First-principles data

compound	system	functional	remark	result
reaction GeH(GeH<sub>3</sub>)(OH)-GeH<sub>3</sub> + OH⁻ (Ge-Ge cleavage, aqueous, Ge cluster model)	3 further explicit waters, etchant at 1 mol/L, associative path	ωB97M-V/SMD//B3LYP-D4	this method missed its lab check	Gibbs energy of the reactant complex relative to the separated reactants (25 °C) 16.5 kJ/mol; Gibbs energy of the first transition state relative to the separated reactants (Ge-O forms and H transfer, 25 °C) 39.7 kJ/mol; Gibbs energy of the first intermediate relative to the separated reactants (adduct, 25 °C) 33.1 kJ/mol; Gibbs energy of the second transition state relative to the separated reactants (Ge-Ge breaks, 25 °C) 68.6 kJ/mol; Gibbs energy of the second intermediate relative to the separated reactants (with the bond broken and a new group on the center, 25 °C) 53.4 kJ/mol; Gibbs energy of the third transition state relative to the separated reactants (H transfer, 25 °C) 78.8 kJ/mol
reaction SiH<sub>2</sub>(OH)-Si(OH)<sub>3</sub> + HF (Si-Si cleavage, aqueous, Si cluster model)	3 further explicit waters, etchant at 1 mol/L, associative path	ωB97M-V/SMD//B3LYP-D4	this method missed its lab check	Gibbs energy of the reactant complex relative to the separated reactants (25 °C) 14.5 kJ/mol; Gibbs energy of the first transition state relative to the separated reactants (Si-F forms and 2 H transfers, 25 °C) 78.2 kJ/mol; Gibbs energy of the first intermediate relative to the separated reactants (adduct, 25 °C) 48.5 kJ/mol; Gibbs energy of the second transition state relative to the separated reactants (Si-Si breaks, 25 °C) 82.5 kJ/mol; Gibbs energy of the second intermediate relative to the separated reactants (with the bond broken and a new group on the center, 25 °C) 69.3 kJ/mol; Gibbs energy of the product complex relative to the separated reactants (25 °C) -122.2 kJ/mol
the aqueous cleavage of the Ge-N bond of Ge(OH)3-NH2 (a cluster model of the oxidised surface of a nitride of Ge) by HF2⁻	3 further explicit waters, etchant at 1 mol/L, associative path	ωB97M-V/C-PCM//B3LYP-D4	this method missed its lab check	Gibbs energy of the reactant complex relative to the separated reactants (25 °C) 21.1 kJ/mol; Gibbs energy of the first transition state relative to the separated reactants (Ge-F forms, 25 °C) 34.9 kJ/mol; Gibbs energy of the first intermediate relative to the separated reactants (adduct, 25 °C) -23.6 kJ/mol; Gibbs energy of the second transition state relative to the separated reactants (Ge-F forms, 25 °C) 4.0 kJ/mol; Gibbs energy of the second intermediate relative to the separated reactants (adduct, 25 °C) -33.3 kJ/mol; Gibbs energy of the third transition state relative to the separated reactants (Ge-N breaks, 25 °C) -7.3 kJ/mol
the aqueous cleavage of the Ti-N bond of Ti(OH)3-NH2 (a cluster model of the oxidised surface of a nitride of Ti) by HF2⁻	3 further explicit waters, etchant at 1 mol/L, a path on which the metal first binds the new group	ωB97M-V/SMD//B3LYP-D4	this method missed its lab check; includes the metal's uptake of water; the metal may hold too few waters	Gibbs energy of the reactant complex relative to the separated reactants (25 °C) 3.4 kJ/mol; Gibbs energy of the first transition state relative to the separated reactants (Ti-F forms, 25 °C) 11.2 kJ/mol; Gibbs energy of the first intermediate relative to the separated reactants (with the bond whole and a new group other than water on the metal, 25 °C) -36.3 kJ/mol; Gibbs energy of the second transition state relative to the separated reactants (Ti-F forms, 25 °C) -18.7 kJ/mol; Gibbs energy of the second intermediate relative to the separated reactants (with the bond whole and a new group other than water on the metal, 25 °C) -65.2 kJ/mol; Gibbs energy of the third transition state relative to the separated reactants (Ti-N breaks, 25 °C) -39.2 kJ/mol
the aqueous oxidation of the Si-Ge bond of Si(GeH3)(OH)2-GeH3 (a cluster model of SiGe) by HO2⁻	3 further explicit waters, etchant at 1 mol/L, multistep oxidation	PBE0-D3(BJ)/SMD//B3LYP-D4	this method missed its lab check	Gibbs energy of the reactant complex relative to the separated reactants (25 °C) -22.5 kJ/mol; Gibbs energy of the first transition state relative to the separated reactants (Si-O forms, 25 °C) 21.9 kJ/mol; Gibbs energy of the intermediate relative to the separated reactants (adduct, 25 °C) -1.9 kJ/mol; Gibbs energy of the second transition state relative to the separated reactants (Ge-O forms, Si-Ge breaks, O-O breaks and H transfer, 25 °C) 3.5 kJ/mol; Gibbs energy of the product complex relative to the separated reactants (25 °C) -458.8 kJ/mol
wet-etch step in which aqueous HF<sub>2</sub>⁻ cleaves the SiC or SiCO model cluster Si(OH)<sub>3</sub>-CH<sub>2</sub>SiH<sub>3</sub> at the Si-C bond	no further explicit waters, etchant at 1 mol/L, associative path	DLPNO-CCSD(T)/CBS//B3LYP-D4 plus ωB97M-V/SMD solvation	this method missed its lab check; with so few waters the separated reactants lie too high, so the etchant seems too reactive	Gibbs energy of the reactant complex relative to the separated reactants (25 °C) -2.7 kJ/mol; Gibbs energy of the first transition state relative to the separated reactants (Si-F forms, 25 °C) 38.8 kJ/mol; Gibbs energy of the intermediate relative to the separated reactants (adduct, 25 °C) 20.8 kJ/mol; Gibbs energy of the second transition state relative to the separated reactants (Si-C breaks and H transfer, 25 °C) 119.1 kJ/mol; Gibbs energy of the product complex relative to the separated reactants (25 °C) -112.4 kJ/mol
the aqueous cleavage of the Si-N bond of Si(NHSiH3)2(OH)-NHSiH3 (a cluster model of silicon nitride) by water (helped by ethylenediamine)	3 further explicit waters, etchant at 1 mol/L, associative path	ωB97M-V/SMD//B3LYP-D4	this method missed its lab check	Gibbs energy of the reactant complex relative to the separated reactants (25 °C) 14.1 kJ/mol; Gibbs energy of the first transition state relative to the separated reactants (Si-O forms, 25 °C) 59.9 kJ/mol; Gibbs energy of the first intermediate relative to the separated reactants (adduct, 25 °C) 55.3 kJ/mol; Gibbs energy of the second intermediate relative to the separated reactants (adduct, 25 °C) 44.2 kJ/mol; Gibbs energy of the third transition state relative to the separated reactants (H transfer, 25 °C) 63.4 kJ/mol; Gibbs energy of the third intermediate relative to the separated reactants (adduct, 25 °C) 28.7 kJ/mol
Si–Cl bond-breaking reaction in water between HF and the Si(SiH<sub>3</sub>)<sub>3</sub>–Cl cluster model of halogen-etched Si	3 further explicit waters, etchant at 1 mol/L, associative path	LC-ωPBE-D3(BJ)/SMD//B3LYP-D4	this method missed its lab check	Gibbs energy of the reactant complex relative to the separated reactants (25 °C) 26.7 kJ/mol; Gibbs energy of the first transition state relative to the separated reactants (Si-F forms, 25 °C) 31.3 kJ/mol; Gibbs energy of the intermediate relative to the separated reactants (adduct, 25 °C) 25.0 kJ/mol; Gibbs energy of the product complex relative to the separated reactants (25 °C) 1.3 kJ/mol
the aqueous cleavage of the Ge-Ge bond of GeH2F-GeH3 (a cluster model of germanium) by water	3 further explicit waters, in pure water, associative path	ωB97M-V/SMD//B3LYP-D4	this method missed its lab check	Gibbs energy of the reactant complex relative to the separated reactants (25 °C) 22.2 kJ/mol; Gibbs energy of the first intermediate relative to the separated reactants (adduct, 25 °C) 88.5 kJ/mol; Gibbs energy of the second transition state relative to the separated reactants (Ge-Ge breaks, 25 °C) 149.9 kJ/mol; Gibbs energy of the second intermediate relative to the separated reactants (with the bond broken and a new group on the center, 25 °C) 139.2 kJ/mol; Gibbs energy of the product complex relative to the separated reactants (25 °C) 12.4 kJ/mol
reaction Si(SiH<sub>3</sub>)<sub>2</sub>(OH)-SiH<sub>3</sub> + HF (Si-Si cleavage, aqueous, Si cluster model)	2 further explicit waters, etchant at 1 mol/L, associative path	DLPNO-CCSD(T)/CBS//B3LYP-D4 plus ωB97M-V/SMD solvation	this method missed its lab check	Gibbs energy of the reactant complex relative to the separated reactants (25 °C) 24.6 kJ/mol; Gibbs energy of the first transition state relative to the separated reactants (Si-F forms and 2 H transfers, 25 °C) 87.2 kJ/mol; Gibbs energy of the intermediate relative to the separated reactants (adduct, 25 °C) 81.2 kJ/mol; Gibbs energy of the second transition state relative to the separated reactants (Si-Si breaks and 2 H transfers, 25 °C) 121.1 kJ/mol; Gibbs energy of the product complex relative to the separated reactants (25 °C) -79.6 kJ/mol
the aqueous oxidation of the Si-Si bond of SiH2(OH)-SiH2SiH3 (a cluster model of silicon) by H2O2	3 further explicit waters, etchant at 1 mol/L, multistep oxidation	LC-ωPBE-D3(BJ)/SMD//B3LYP-D4	this method missed its lab check	Gibbs energy of the reactant complex relative to the separated reactants (25 °C) 25.1 kJ/mol; Gibbs energy of the first transition state relative to the separated reactants (Si-O forms and H transfer, 25 °C) 77.8 kJ/mol; Gibbs energy of the intermediate relative to the separated reactants (adduct, 25 °C) 77.5 kJ/mol; Gibbs energy of the second transition state relative to the separated reactants (Si-O forms, Si-Si breaks, O-O breaks and H transfer, 25 °C) 127.9 kJ/mol; Gibbs energy of the product complex relative to the separated reactants (25 °C) -492.4 kJ/mol
OH⁻-mediated Si–N bond breaking in the Si(OH)<sub>3</sub>-NHSiF<sub>3</sub> cluster model of silicon nitride in water	3 further explicit waters, etchant at 1 mol/L, associative path	r²SCAN-D4/SMD//B3LYP-D4	this method missed its lab check	Gibbs energy of the reactant complex relative to the separated reactants (25 °C) -28.7 kJ/mol; Gibbs energy of the first transition state relative to the separated reactants (Si-O forms and H transfer, 25 °C) 32.5 kJ/mol; Gibbs energy of the first intermediate relative to the separated reactants (adduct, 25 °C) 7.2 kJ/mol; Gibbs energy of the second transition state relative to the separated reactants (H transfer, 25 °C) 46.5 kJ/mol; Gibbs energy of the second intermediate relative to the separated reactants (adduct, 25 °C) 48.1 kJ/mol; Gibbs energy of the third transition state relative to the separated reactants (Si-N breaks, 25 °C) 52.8 kJ/mol
OH⁻-mediated Ge–Si bond scission in the SiGe model cluster GeH(GeH<sub>3</sub>)(SiH<sub>3</sub>)-SiH<sub>3</sub> in water	3 further explicit waters, etchant at 1 mol/L, direct path with no adduct	PBE0-D3(BJ)/SMD//B3LYP-D4	this method missed its lab check	Gibbs energy of the reactant complex relative to the separated reactants (25 °C) 30.9 kJ/mol; Gibbs energy of the intermediate relative to the separated reactants (with the bond broken and a new group on the center, 25 °C) 118.6 kJ/mol; Gibbs energy of the second transition state relative to the separated reactants (H transfer, 25 °C) 124.2 kJ/mol; Gibbs energy of the product complex relative to the separated reactants (25 °C) 47.5 kJ/mol
the aqueous cleavage of the Hf-O bond of Hf(OH)3-OAl(OH)2(H2O) (a cluster model of doped or mixed HfO2) by OH⁻	3 further explicit waters, etchant at 1 mol/L, hydrolysis	LC-ωPBE-D3(BJ)/SMD//B3LYP-D4	this method missed its lab check; includes the metal's uptake of water; the metal may hold too few waters; forms with a further bridge, which can be much lower, were left out	Gibbs energy of the reactant complex relative to the separated reactants (25 °C) -102.2 kJ/mol; Gibbs energy of the transition state relative to the separated reactants (Hf-O breaks, 25 °C) -56.4 kJ/mol; Gibbs energy of the product complex relative to the separated reactants (25 °C) -95.4 kJ/mol
OH⁻-mediated Ta–O bond scission in the Ta<sub>2</sub>O<sub>5</sub> model cluster TaO(OH)<sub>2</sub>-OTaO(OH)<sub>2</sub> in water	3 further explicit waters, etchant at 1 mol/L, hydrolysis	r²SCAN-D4/SMD//B3LYP-D4	this method missed its lab check; includes the metal's uptake of water; the metal may hold too few waters; forms with a further bridge, which can be much lower, were left out	Gibbs energy of the reactant complex relative to the separated reactants (25 °C) -118.6 kJ/mol; Gibbs energy of the transition state relative to the separated reactants (Ta-O breaks, 25 °C) -48.0 kJ/mol; Gibbs energy of the product complex relative to the separated reactants (25 °C) -63.8 kJ/mol
the aqueous cleavage of the As-O bond of As(OH)2-OAs(OH)2 (a cluster model of the native oxide of a III-V compound of As) by OH⁻	3 further explicit waters, etchant at 1 mol/L, associative path	LC-ωPBE-D3(BJ)/SMD//B3LYP-D4	this method missed its lab check	Gibbs energy of the reactant complex relative to the separated reactants (25 °C) -7.6 kJ/mol; Gibbs energy of the first transition state relative to the separated reactants (As-O forms, 25 °C) 43.3 kJ/mol; Gibbs energy of the intermediate relative to the separated reactants (adduct, 25 °C) 38.8 kJ/mol; Gibbs energy of the second transition state relative to the separated reactants (As-O breaks, 25 °C) 50.9 kJ/mol; Gibbs energy of the product complex relative to the separated reactants (25 °C) -8.7 kJ/mol
wet-chemical oxidation of the Ge-H bond in GeH(GeH<sub>3</sub>)<sub>2</sub>-H (cluster model for Ge) with an aqueous Br<sub>2</sub> solution	3 further explicit waters, etchant at 1 mol/L	ωB97M-V/C-PCM//B3LYP-D4	this method missed its lab check	Gibbs energy of the reactant complex relative to the separated reactants (25 °C) 80.5 kJ/mol; Gibbs energy of the product complex relative to the separated reactants (25 °C) -175.8 kJ/mol
aqueous cleavage of the Sn-O bond of Sn(OH)3-OGa(OH)2(H2O) (a cluster model of an oxide of In, Ga, Zn or Sn, such as IGZO or ITO) by HCl	3 further explicit waters, etchant at 1 mol/L, its parts already together, a path on which the metal first binds the new group	ωB97M-V/C-PCM//B3LYP-D4	this method missed its lab check; includes the metal's uptake of water; the metal may hold too few waters; forms with a further bridge, which can be much lower, were left out	Gibbs energy of the reactant complex relative to the separated reactants (25 °C) -98.9 kJ/mol; Gibbs energy of the first transition state relative to the separated reactants (Sn-Cl forms, 25 °C) -60.2 kJ/mol; Gibbs energy of the first intermediate relative to the separated reactants (with the bond whole and a new group other than water on the metal, 25 °C) -93.5 kJ/mol; Gibbs energy of the second transition state relative to the separated reactants (2 H transfers, 25 °C) -82.0 kJ/mol; Gibbs energy of the second intermediate relative to the separated reactants (with the bond whole and a new group other than water on the metal, 25 °C) -125.6 kJ/mol; Gibbs energy of the third transition state relative to the separated reactants (Sn-O breaks, 25 °C) -66.8 kJ/mol
the aqueous cleavage of the Si-O bond of SiF3-OSi(OH)3 (a cluster model of SiO2) by HF2⁻	3 further explicit waters, etchant at 1 mol/L, associative path	r²SCAN-D4/SMD//B3LYP-D4	this method missed its lab check	Gibbs energy of the reactant complex relative to the separated reactants (25 °C) -7.2 kJ/mol; Gibbs energy of the first transition state relative to the separated reactants (Si-F forms and H transfer, 25 °C) 0.3 kJ/mol; Gibbs energy of the first intermediate relative to the separated reactants (adduct, 25 °C) -41.5 kJ/mol; Gibbs energy of the second transition state relative to the separated reactants (Si-F forms and H transfer, 25 °C) -13.3 kJ/mol; Gibbs energy of the second intermediate relative to the separated reactants (adduct, 25 °C) -37.1 kJ/mol; Gibbs energy of the third intermediate relative to the separated reactants (adduct, 25 °C) -51.3 kJ/mol
Si-Si scission by H<sub>2</sub>F<sub>3</sub>⁻(aq) (Si model cluster: Si(SiH<sub>3</sub>)F<sub>2</sub>-SiH<sub>3</sub>)	3 further explicit waters, etchant at 1 mol/L, associative path	DLPNO-CCSD(T)/CBS//B3LYP-D4 plus ωB97M-V/SMD solvation	this method missed its lab check	Gibbs energy of the reactant complex relative to the separated reactants (25 °C) 20.0 kJ/mol; Gibbs energy of the first intermediate relative to the separated reactants (adduct, 25 °C) 5.2 kJ/mol; Gibbs energy of the second intermediate relative to the separated reactants (with the bond broken and a new group on the center, 25 °C) 66.2 kJ/mol; Gibbs energy of the third transition state relative to the separated reactants (Si-F forms and 3 H transfers, 25 °C) 73.0 kJ/mol; Gibbs energy of the product complex relative to the separated reactants (25 °C) -131.0 kJ/mol
Si-N bond breaking by acid hydrolysis (H<sub>3</sub>O⁺ in water, Si3N4 cluster model Si(OH)<sub>3</sub>-NH<sub>2</sub>)	2 further explicit waters, etchant at 1 mol/L, associative path	ωB97M-V/C-PCM//B3LYP-D4	this method missed its lab check	Gibbs energy of the reactant complex relative to the separated reactants (25 °C) -30.7 kJ/mol; Gibbs energy of the first transition state relative to the separated reactants (Si-O forms, 25 °C) -27.5 kJ/mol; Gibbs energy of the intermediate relative to the separated reactants (adduct, 25 °C) -36.7 kJ/mol; Gibbs energy of the second transition state relative to the separated reactants (Si-N breaks and 4 H transfers, 25 °C) -1.2 kJ/mol; Gibbs energy of the product complex relative to the separated reactants (25 °C) -98.4 kJ/mol
Si–H bond-breaking reaction of SiH(GeH<sub>3</sub>)F–H, a cluster model for SiGe, with OH⁻(aq)	3 further explicit waters, etchant at 1 mol/L, associative path	PBE0-D3(BJ)/SMD//B3LYP-D4	this method missed its lab check	Gibbs energy of the reactant complex relative to the separated reactants (25 °C) 33.2 kJ/mol; Gibbs energy of the first intermediate relative to the separated reactants (adduct, 25 °C) -16.2 kJ/mol; Gibbs energy of the second intermediate relative to the separated reactants (with the bond broken and a new group on the center, 25 °C) 8.4 kJ/mol; Gibbs energy of the product complex relative to the separated reactants (25 °C) -90.5 kJ/mol
aqueous-phase H<sub>2</sub>O<sub>2</sub>/HF oxidation of the Si–Si bond in a Si(OH)<sub>3</sub>-SiH<sub>3</sub> cluster representing silicon	3 further explicit waters, etchant at 1 mol/L, its parts already together, multistep oxidation	LC-ωPBE-D3(BJ)/SMD//B3LYP-D4	this method missed its lab check	Gibbs energy of the reactant complex relative to the separated reactants (25 °C) 16.6 kJ/mol; Gibbs energy of the first transition state relative to the separated reactants (Si-O forms and H transfer, 25 °C) 68.9 kJ/mol; Gibbs energy of the intermediate relative to the separated reactants (adduct, 25 °C) 69.2 kJ/mol; Gibbs energy of the second transition state relative to the separated reactants (Si-O forms, Si-Si breaks, O-O breaks and 2 H transfers, 25 °C) 118.4 kJ/mol; Gibbs energy of the product complex relative to the separated reactants (25 °C) -529.4 kJ/mol
oxidation of the Ge–Si bond in the SiGe cluster model GeH(SiH<sub>3</sub>)(OH)-SiH<sub>3</sub> by HO<sub>2</sub>⁻ in water	3 further explicit waters, etchant at 1 mol/L, multistep oxidation	LC-ωPBE-D3(BJ)/SMD//B3LYP-D4	this method missed its lab check	Gibbs energy of the reactant complex relative to the separated reactants (25 °C) 21.7 kJ/mol; Gibbs energy of the intermediate relative to the separated reactants (with the bond whole, 25 °C) 12.3 kJ/mol; Gibbs energy of the second transition state relative to the separated reactants (Ge-O forms, Ge-Si breaks and O-O breaks, 25 °C) 67.5 kJ/mol; Gibbs energy of the product complex relative to the separated reactants (25 °C) -443.0 kJ/mol